Al2CuW2 (I4/mmm) by r2SCAN meta-GGA → net magnetic moment μ 0.00 μ_B/atom
PdMnK2F6 (P4/mmm) by r2SCAN+U → net magnetic moment μ 0.70 μ_B/atom
Al5Fe11O24 (P1) by r2SCAN meta-GGA → net magnetic moment μ 0.00 μ_B/atom
MnCoS2 (P-3m1) by r2SCAN+rVV10 → net magnetic moment μ 0.00 μ_B/atom
CoTeO4 (P2_1/c) by r2SCAN+U+rVV10 → net magnetic moment μ 0.00 μ_B/atom
ZnCo4Sc (F-43m) by r2SCAN meta-GGA → net magnetic moment μ 0.98 μ_B/atom
KNa2VO4 (Cmcm) by r2SCAN meta-GGA → net magnetic moment μ 0.00 μ_B/atom
Tc2OsC (P-6m2) by DFT (PBE) → net magnetic moment μ 0.00 μ_B/atom
Ti2VIr3Ga3 (P63/mmc) by DFT (PBE) → net magnetic moment μ 0.00 μ_B/atom
SnBrCl (Pnma) by DFT (PBE) → net magnetic moment μ 0.00 μ_B/atom
LuCs3Sb2 (Ibam) by r2SCAN meta-GGA → net magnetic moment μ 0.00 μ_B/atom
AlGaCu2Se4 (I-42m) by r2SCAN+rVV10 → net magnetic moment μ 0.00 μ_B/atom
W3Si4N9 (P-6m2) by DFT (PBE) → net magnetic moment μ 0.00 μ_B/atom
Cr2B (I4/mcm) by DFT (PBE) → net magnetic moment μ 0.00 μ_B/atom
Sc2CoBe2 (Immm) by r2SCAN meta-GGA → net magnetic moment μ 0.00 μ_B/atom
MnP-type platinum monogermanide by DFT (PBE) → net magnetic moment μ 0.00 μ_B/atom
Zr2SrBaO6 (Fm-3m) by r2SCAN meta-GGA → net magnetic moment μ 0.00 μ_B/atom
WNi3 (Pmmn) by r2SCAN meta-GGA → net magnetic moment μ 0.00 μ_B/atom
Cs2NaMnO4 (P21/m) by r2SCAN+U (remark: the magnetic order is undecided) → net magnetic moment μ 0.25 μ_B/atom
NpNa2F6 (Immm) by r2SCAN meta-GGA (remark: the magnetic order is undecided) → net magnetic moment μ 0.33 μ_B/atom
barium neodymium niobate (C2/m) by DFT (PBE) (remark: 4f moments left out) → net magnetic moment μ 0.00 μ_B/atom
SnZn2Cu4Pd (R3m) by r2SCAN meta-GGA → net magnetic moment μ 0.00 μ_B/atom
TcVCl6 (P-31c) by r2SCAN+U+rVV10 → net magnetic moment μ 0.00 μ_B/atom
La2(CN2)3 (C2/m) by r2SCAN+rVV10 → net magnetic moment μ 0.00 μ_B/atom
MnCo2O5 (C2/c) by DFT (PBE) → net magnetic moment μ 0.00 μ_B/atom
barium copper tin selenide (Ama2) by r2SCAN meta-GGA → net magnetic moment μ 0.00 μ_B/atom
Tm2Ba3O6 (R3) by r2SCAN meta-GGA (remark: 4f moments left out) → net magnetic moment μ 0.00 μ_B/atom
Ni5Sc (P6/mmm) by r2SCAN meta-GGA → net magnetic moment μ 0.32 μ_B/atom
Ir8Lu (I4/mmm) by DFT (PBE) → net magnetic moment μ 0.00 μ_B/atom
MgLi2C (P6_3/mmc) by r2SCAN meta-GGA → net magnetic moment μ 0.00 μ_B/atom
rubidium metazirconate (P-62m) by r2SCAN+rVV10 → net magnetic moment μ 0.00 μ_B/atom
thallium calcium chloride (Pm-3m) by HSE06 hybrid DFT → net magnetic moment μ 0.00 μ_B/atom